An O atom (bonded to 3 Ga; 2.53 Å from the defect) at an O vacancy holding two H (charge 0; as two H on metals; the missing O was bonded to 3 Ga; nearest metals Ga at 1.9 Å, Ga at 1.9 Å, Ga at 2.1 Å, Ga at 3.1 Å and Ga at 3.6 Å) in amorphous indium-gallium oxide (1:5 In:Ga) was studied in LAK on r2SCAN geometries (remark: such values missed their lab check; a learned potential made the glass), where its C_Q(¹⁷O) equals 4.91 MHz.
An O atom (bonded to 3 In and 1 Zn; 3.96 Å from the defect) at an O vacancy with one H 3.9 Å away (charge +1; as H on metal; the missing O was bonded to 1 In and 3 Zn; the metals nearest to the vacant site are Zn at 2.0 Å, Zn at 2.1 Å, Zn at 2.4 Å, In at 2.5 Å and In at 3.0 Å) in a-InGaZnO (In:Ga:Zn = 3:1:1) was studied in LAK on r2SCAN geometries (remark: such values missed their lab check; a learned potential made the glass), where its C_Q(¹⁷O) equals -2.12 MHz.
An O atom (bonded to 1 Ga and 2 Zn; 3.03 Å from the defect) at interstitial H (charge +1; as a hydroxyl; nearest metals Zn at 2.4 Å, Zn at 2.4 Å, Zn at 2.6 Å, Ga at 2.7 Å and Zn at 2.7 Å) in amorphous gallium-zinc oxide (1:1 Ga:Zn) was studied in LAK on r2SCAN geometries (remark: such values missed their lab check; a learned potential made the glass; includes a lasting rearrangement of the glass), where its C_Q(¹⁷O) equals 3.41 MHz.
Within LAK on r2SCAN geometries, an O atom (bonded to 3 Zn; 2.60 Å from the defect) at interstitial H (charge -1; as H on metal; nearest metals Zn at 1.7 Å, Zn at 1.7 Å, Zn at 2.9 Å, Zn at 3.1 Å and Zn at 3.2 Å) in amorphous indium-zinc oxide (1:5 In:Zn) (remark: such values missed their lab check; a learned potential made the glass; usually not the lowest form at this charge) is found to have a C_Q(¹⁷O) of 4.22 MHz.
Within LAK on r2SCAN geometries, an O atom (bonded to 3 Ga; 3.71 Å from the defect) at interstitial H (charge -1; as a hydroxyl; nearest metals Zn at 2.2 Å, Ga at 2.6 Å, Ga at 2.7 Å, Ga at 2.8 Å and Ga at 2.9 Å) in amorphous Ga-Zn oxide (Ga:Zn = 5:1) (remark: such values missed their lab check; a learned potential made the glass; metals trap two of the electrons; includes a lasting rearrangement of the glass) is found to have a C_Q(¹⁷O) of 3.87 MHz.
Within DFT-r2SCAN, an O atom (bonded to 2 In and 1 Zn at 1.92 to 2.21 Å) in amorphous In-Zn oxide (In:Zn = 5:1) (defect-free, quenched sample 6) (remark: such values missed their lab check; a learned potential made the glass) is found to have a C_Q(¹⁷O) of 2.03 MHz and an asymmetry parameter of the nuclear quadrupole interaction of 0.70.
An O atom (neighbours Ga at 1.78 Å (which has 4 O), Ga at 1.80 Å (4 O); 3.77 Å from the defect) at an O vacancy (charge 0; the missing O was bonded to 1 In and 2 Ga; nearest metals Ga at 1.4 Å, Ga at 1.5 Å, In at 3.3 Å, In at 3.4 Å and Ga at 3.5 Å) in a-InGaZnO (In:Ga:Zn = 1:2:1) was studied in LAK on r2SCAN geometries (remark: such values missed their lab check; a learned potential made the glass; includes a lasting rearrangement of the glass), where its C_Q(¹⁷O) equals -6.97 MHz and its asymmetry parameter of the nuclear quadrupole interaction equals 0.26.
An O atom (of a hydroxyl; neighbours Ga at 1.97 Å (which has 4 O), Ga at 1.97 Å (5 O); H at 0.983 Å; 0.98 Å from the defect) at interstitial H (charge +1; as a hydroxyl; nearest metals Ga at 2.4 Å, Ga at 2.4 Å, Ga at 2.7 Å, In at 3.1 Å and Ga at 3.1 Å) in a-InGaZnO (In:Ga:Zn = 1:4:1) was studied in HSE06 on r2SCAN geometries (remark: such values missed their lab check; a learned potential made the glass), where its C_Q(¹⁷O) equals 7.74 MHz and its asymmetry parameter of the nuclear quadrupole interaction equals 0.27.
An O atom (bonded to 2 In and 1 Zn; to 3 In and 1 Zn without the defect; 1.43 Å from the defect) at interstitial H (charge -1; as a hydroxyl; nearest metals Zn at 2.5 Å, In at 2.5 Å, In at 2.7 Å, In at 2.8 Å and In at 3.0 Å) in a-InGaZnO (In:Ga:Zn = 4:1:1) was studied in HSE06 on r2SCAN geometries (remark: such values missed their lab check; a learned potential made the glass; metals trap two of the electrons, and in HSE06 such forms are almost never as stable as charge +1; includes a lasting rearrangement of the glass), where its C_Q(¹⁷O) equals 4.06 MHz.
An O atom (of a hydroxyl; neighbours Zn at 2.11 Å (which has 5 O), In at 2.15 Å (5 O); H at 0.968 Å; 0.97 Å from the defect) at interstitial H (charge -1; as a hydroxyl; nearest metals In at 2.7 Å, Zn at 2.7 Å, Ga at 2.8 Å, Zn at 2.8 Å and Zn at 3.3 Å) in a-InGaZnO (In:Ga:Zn = 5:1:6) was studied in HSE06 on r2SCAN geometries (remark: such values missed their lab check; a learned potential made the glass; it may ionize in a larger cell; metals trap two of the electrons, and in HSE06 such forms are almost never as stable as charge +1), where its C_Q(¹⁷O) equals -6.60 MHz and its asymmetry parameter of the nuclear quadrupole interaction equals 0.40.
Within HSE06 on r2SCAN geometries, an O atom (bonded to 3 Ga; 2.67 Å from the defect) at interstitial H (charge -1; as H on metal; nearest metals Ga at 1.6 Å, Ga at 1.8 Å, Ga at 2.8 Å, Ga at 2.9 Å and Ga at 3.0 Å) in amorphous Ga2O3 (remark: such values missed their lab check; a learned potential made the glass; usually not the lowest form at this charge) is found to have a C_Q(¹⁷O) of 3.63 MHz.
Within DFT-r2SCAN, an O atom (bonded to 2 Ga and 1 Zn; 2.69 Å from the defect) at an O vacancy with one H 4.1 Å away (charge -1; as H on metal; the missing O was bonded to 2 Ga and 1 Zn; the metals nearest to the vacant site are Zn at 1.3 Å, Ga at 1.4 Å, Ga at 2.5 Å, Ga at 3.3 Å and Ga at 3.7 Å) in amorphous Ga-Zn oxide (Ga:Zn = 2:1) (remark: such values missed their lab check; a learned potential made the glass; metals trap two of the electrons; includes a lasting rearrangement of the glass) is found to have a C_Q(¹⁷O) of 3.76 MHz and an asymmetry parameter of the nuclear quadrupole interaction of 0.30.
Within DFT-r2SCAN, an O atom (bonded to 2 In and 1 Ga; 3.58 Å from the defect) at interstitial H (charge +1; as a hydroxyl; nearest metals In at 2.5 Å, Zn at 2.5 Å, Zn at 2.8 Å, In at 2.9 Å and In at 3.0 Å) in amorphous In-Ga-Zn oxide (In:Ga:Zn = 3:2:1) (remark: such values missed their lab check; a learned potential made the glass) is found to have a C_Q(¹⁷O) of 4.98 MHz and an asymmetry parameter of the nuclear quadrupole interaction of 0.72.
Within DFT-r2SCAN, an O atom (bonded to 1 In and 3 Zn; 3.36 Å from the defect) at interstitial H (charge +1; as a hydroxyl; nearest metals Zn at 2.4 Å, Zn at 2.5 Å, Zn at 2.5 Å, In at 2.8 Å and Zn at 2.9 Å) in amorphous indium-zinc oxide (2:1 In:Zn) (remark: such values missed their lab check; a learned potential made the glass) is found to have a C_Q(¹⁷O) of -1.41 MHz and an asymmetry parameter of the nuclear quadrupole interaction of 0.22.
Within HSE06 on r2SCAN geometries, an O atom (bonded to 2 In and 2 Zn; 3.58 Å from the defect) at an O vacancy (charge 0; the missing O was bonded to 1 In and 3 Zn; nearest metals In at 1.4 Å, Zn at 1.9 Å, Zn at 2.0 Å, Zn at 2.2 Å and Zn at 3.2 Å) in amorphous In-Ga-Zn oxide (In:Ga:Zn = 2:1:3) (remark: such values missed their lab check; a learned potential made the glass) is found to have a C_Q(¹⁷O) of -2.88 MHz.
Within LAK on r2SCAN geometries, an O atom (bonded to 1 In and 2 Ga; 1.82 Å from the defect) at interstitial H (charge +1; as a hydroxyl; nearest metals Ga at 2.4 Å, In at 2.6 Å, Ga at 2.8 Å, Ga at 2.9 Å and In at 3.0 Å) in amorphous indium-gallium oxide (2:1 In:Ga) (remark: such values missed their lab check; a learned potential made the glass) is found to have a C_Q(¹⁷O) of 4.84 MHz.
An O atom (bonded to 3 Ga; 3.09 Å from the defect) at interstitial H (charge +1; as a hydroxyl; nearest metals Ga at 2.3 Å, Ga at 2.7 Å, In at 2.7 Å, Ga at 2.8 Å and Ga at 2.9 Å) in amorphous indium-gallium oxide (1:2 In:Ga) was studied in DFT-r2SCAN (remark: such values missed their lab check; a learned potential made the glass; includes a lasting rearrangement of the glass), where its C_Q(¹⁷O) equals 5.83 MHz and its asymmetry parameter of the nuclear quadrupole interaction equals 0.07.
An O atom (bonded to 3 In and 1 Ga; 3.10 Å from the defect) at interstitial H (charge -1; as a hydroxyl; nearest metals Ga at 2.3 Å, In at 2.7 Å, In at 2.8 Å, In at 2.9 Å and In at 3.1 Å) in amorphous indium-gallium oxide (3:1 In:Ga) was studied in LAK on r2SCAN geometries (remark: such values missed their lab check; a learned potential made the glass; metals trap two of the electrons, and in HSE06 such forms are almost never as stable as charge +1; includes a lasting rearrangement of the glass; the sign means little, as η is near 1), where its C_Q(¹⁷O) equals 2.56 MHz.
An O atom (bonded to 1 In, 1 Ga and 2 Zn; 3.51 Å from the defect) at an O vacancy (charge +2; the missing O was bonded to 2 In and 1 Zn; nearest metals In at 2.3 Å, Zn at 2.6 Å, Zn at 2.8 Å, In at 2.9 Å and Zn at 3.2 Å) in a-InGaZnO (In:Ga:Zn = 2:1:2) was studied in DFT-r2SCAN (remark: such values missed their lab check; a learned potential made the glass), where its C_Q(¹⁷O) equals 1.07 MHz and its asymmetry parameter of the nuclear quadrupole interaction equals 0.79.
An O atom (bonded to 2 In and 2 Zn; 3.50 Å from the defect) at interstitial H (charge -1; as a hydroxyl; nearest metals Zn at 2.3 Å, Zn at 2.4 Å, In at 2.8 Å, Zn at 3.0 Å and In at 3.0 Å) in amorphous indium-zinc oxide (1:2 In:Zn) was studied in LAK on r2SCAN geometries (remark: such values missed their lab check; a learned potential made the glass; it may ionize in a larger cell; metals trap two of the electrons, and in HSE06 such forms are almost never as stable as charge +1; the sign means little, as η is near 1), where its C_Q(¹⁷O) equals 2.19 MHz.
An O atom (bonded to 2 Ga and 1 Zn at 1.85 to 2.11 Å) in a-InGaZnO (In:Ga:Zn = 2:3:1) (pristine, quenched model 3) was studied in DFT-r2SCAN (remark: such values missed their lab check; a learned potential made the glass), where its C_Q(¹⁷O) equals 5.10 MHz and its asymmetry parameter of the nuclear quadrupole interaction equals 0.86.
Within LAK on r2SCAN geometries, an O atom (bonded to 4 Zn; 3.19 Å from the defect) at interstitial H (charge +1; as a hydroxyl; nearest metals Zn at 2.4 Å, Ga at 2.5 Å, Zn at 2.6 Å, Zn at 2.6 Å and Zn at 2.8 Å) in amorphous gallium-zinc oxide (1:5 Ga:Zn) (remark: such values missed their lab check; a learned potential made the glass; includes a lasting rearrangement of the glass) is found to have a C_Q(¹⁷O) of 2.61 MHz.
An O atom (bonded to 3 In and 1 Zn; 3.06 Å from the defect) at an O vacancy (charge +2; the missing O was bonded to 2 In and 1 Ga; nearest metals In at 1.4 Å, In at 2.5 Å, Zn at 2.9 Å, Ga at 3.0 Å and Zn at 3.3 Å) in a-InGaZnO (In:Ga:Zn = 5:1:3) was studied in HSE06 on r2SCAN geometries (remark: such values missed their lab check; a learned potential made the glass; includes a lasting rearrangement of the glass), where its C_Q(¹⁷O) equals 1.66 MHz.
Within HSE06 on r2SCAN geometries, an O atom (bonded to 1 Ga and 3 Zn; 2.47 Å from the defect) at an O vacancy with one H 4.2 Å away (charge -1; as H on metal; the missing O was bonded to 1 Ga and 3 Zn; the metals nearest to the vacant site are Zn at 1.4 Å, Zn at 1.4 Å, Zn at 1.6 Å, Zn at 3.4 Å and Zn at 3.4 Å) in a-InGaZnO (In:Ga:Zn = 1:3:6) (remark: such values missed their lab check; a learned potential made the glass; metals trap two of the electrons, and in HSE06 such forms are almost never as stable as charge +1; the sign means little, as η is near 1) is found to have a C_Q(¹⁷O) of 4.01 MHz.
An O atom (neighbours Zn at 1.91 Å (which has 4 O), Zn at 1.93 Å (4 O), In at 2.15 Å (4 O); 3.33 Å from the defect) at an O vacancy holding one H (charge -1; as H on metal; the missing O was bonded to 3 In and 1 Zn; nearest metals In at 1.6 Å, In at 2.0 Å, Zn at 2.3 Å, In at 2.7 Å and In at 3.6 Å) in amorphous indium-zinc oxide (1:3 In:Zn) was studied in DFT-r2SCAN (remark: such values missed their lab check; a learned potential made the glass; it may ionize in a larger cell; metals trap two of the electrons, and in HSE06 such forms are almost never as stable as charge +1), where its C_Q(¹⁷O) equals 4.50 MHz and its asymmetry parameter of the nuclear quadrupole interaction equals 0.71.
Within HSE06 on r2SCAN geometries, an O atom (bonded to 2 In and 1 Zn at 1.96 to 2.07 Å) in a-InGaZnO (In:Ga:Zn = 1:1:2) (pristine, quenched model 8) (remark: such values missed their lab check; a learned potential made the glass) is found to have a C_Q(¹⁷O) of 4.03 MHz.